Simulation summary

When a (010)-oriented orthorhombic Hf2WTiO8 surface [Imm2] (thickness t = 10.1 Å) is calculated with GGA-PBEsol, the N(E) within ~0.2 eV of EF is 0.372 states/eV per atom, the spin polarization P close to the Fermi level is 19.87 % and the largest local magnetic moment (spin contribution) is 0.392 Bohr magnetons.
We ran GGA-PBEsol on Sc2In3GaN6 [C2/m] (remark: without LO-TO splitting) and found that its highest optical phonon frequency at Γ is 572 1/cm.
When a (100)-oriented tetragonal Ag2CuSnSe4 surface [I-4] (thickness t = 8.8 Å) is calculated with GGA-PBEsol, the N(E) within ~0.2 eV of EF is 0.516 states/eV per atom.
We ran GGA-PBEsol on rhombohedral HfTaC2 [R-3m] and found that its N(E) within ~0.4 eV of EF is 0.267 states/eV per atom.
We ran vdW-DF-C09 on rhombohedral BiAsSe3 [R3m] and found that its cell volume per atom is 25.8 Å³/atom.
When the Ge_Sn defect in rhombohedral PtAu2Sn3 [R-3c] (1/12 substitution) is calculated with r²SCAN, the a-axis lattice constant is 7.295 angstrom, the unit cell dimension c is 16.89 angstrom, the average nearest-neighbor distance at the 6-coordinate dopant site is 2.719 angstrom and the lattice volume change on a per-atom basis is -1.140 %.
We ran GGA-PBEsol on monoclinic Mg2OsRuO8 [P2] and found that its computed energy gap is 0.00 eV.
We ran MS-B86bl on Hf substituting for Sn in NiAs-type PtSn [P63/mmc] (1 in 16) (remark: doubtful: it includes the strain energy of another functional's geometry) and found that its energy of substitution is -0.83 eV.
When a (100)-oriented orthorhombic Ta2Rh3 surface [Fdd2] (thickness t = 9.4 Å) is calculated with r2SCAN+SOC, the computed energy gap is 0.00 eV.
We ran r²SCAN on the Ge_O defect in alpha-lithium oxide (1/16 substitution) and found that its a-axis lattice constant is 4.681 angstrom, its average nearest-neighbor distance at the 8-coordinate dopant site is 2.342 angstrom and its lattice volume change on a per-atom basis is 7.305 %.
When monoclinic PdRh3Ni [Cm] is calculated with r²SCAN, the crystallographic density Dx is 11.74 g/cm^3, the average nearest-neighbor distance is 2.626 angstrom, the a-axis lattice constant is 8.412 angstrom, the b is 3.766 angstrom, the unit cell dimension c is 5.965 angstrom and the β (conventional cell) is 134.8 degrees.
When the neutral V_Se defect (site 1 of 2) in orthorhombic Zn8S4Se3Te [Pmm2] (periodic cell with 32 atoms) is calculated with DD-RSH-CAM, the computed largest gap near EF is 2.388 eV and the computed energy separation between the highest filled and lowest empty states is 2.388 eV.
We ran GGA-PBEsol on tetragonal BaPtGa3 [I4mm] (remark: without LO-TO splitting) and found that its highest optical phonon frequency at Γ is 185 1/cm.
When a (110)-oriented tetragonal cadmium sulfide surface [P42/mnm] (thickness t = 17.5 Å) is calculated with HSE, the valence band maximum below the vacuum level is 4.95 eV. Measurements on CdS (phase not stated) find an ionisation energy of 6.7 eV (single crystal, (110) face, 1x1 surface).
We ran r2SCAN+D4 on rhombohedral AlIn8As9 [R3m] (pair in the far arrangement) and found that its pair interaction energy (negative = attractive) is -0.054 eV.
We ran r2SCAN+SOC on the neutral V_Cu defect in triclinic SrLaCuSe3 [P-1] (relative to the pure elements, supercell of 36 atoms) (remark: doubtful: it includes the strain energy of another functional's geometry) and found that its ΔEf is 0.63 eV.
We ran MGGAC on a (100)-oriented tetragonal BaAu2SnSb surface [I-4m2] (thickness t = 7.1 Å) and found that its work function Φ is 4.03 eV.
We ran evGW0@r2SCAN on chalcopyrite copper gallium telluride [I-42d] and found that its computed largest gap near EF is 1.040 eV and its computed energy separation between the highest filled and lowest empty states is 1.040 eV. When it is measured, the band gap is 1.24 eV (chalcopyrite).
When the neutral V_F defect in trigonal cobalt(II) fluorosulfate [P-3] (periodic cell with 33 atoms) is calculated with HSE (remark: doubtful), the computed largest gap near EF is 2.555 eV.
When orthorhombic Sn6PbGeSi4 [C222] is calculated with DFT-LDA, the cell volume per atom is 28.5 Å³/atom.
We ran HSE on orthorhombic Sr4STe3 [Cmmm] and found that its a-axis lattice constant is 9.264 angstrom, its b is 13.08 angstrom, its unit cell dimension c is 4.617 angstrom, its crystallographic density Dx is 4.545 g/cm^3, its average nearest-neighbor distance is 3.215 angstrom and its mean bond length at the Te site for 6-fold coordination is 3.306 angstrom.
When the neutral V_Te defect (next to 1 Cd and 5 Sn) in tetragonal CdSn4Te5 [I4/mmm] (periodic cell with 50 atoms) is calculated with GGA-PBEsol, the N(E) within ~0.4 eV of EF is 0.218 states/eV per atom.
We ran HSE on a (10-11) thin film of Pt2B (≈10 Å thick, Pt → Pd substitution at the outermost Pt sites) and found that its N(E) within ~0.2 eV of EF is 0.238 states/eV per atom.
We ran r²SCAN on the Ir_Pt defect in orthorhombic TiTaPtAl3 [Amm2] (1/6 substitution) and found that its N(E) within ~0.4 eV of EF is 0.476 states/eV per atom.